gas-phase reaction CdMe2 + H2O → CdMe(OH) + CH4 / ωB97M(2)//PBE0-D3(BJ) (remark: not checked against measurements; the barrier from the reactants' complex may be much higher) / enthalpy of activation, ΔH‡, at T = 298 K for a single step, with separated reactants as the zero of enthalpy: 88.6 kJ/mol
gas-phase reaction SiCl3(CH2CH2CH3) + cyclo[NHSiH2NHSiH2] → SiCl2(CH2CH2CH3)(cyclo[NSiH2NHSiH2]) + HCl, second reactant: a molecular model of a silazane ring of two Si; surface modeled: silicon nitride / ωB97M-V//ωB97X-D3(BJ) (remark: not checked against measurements; a structure keeps a stray imaginary mode; part of the path wasn't followed, so the barrier may be higher) / singlet TS enthalpy relative to isolated reactants (T = 298 K): 43.7 kJ/mol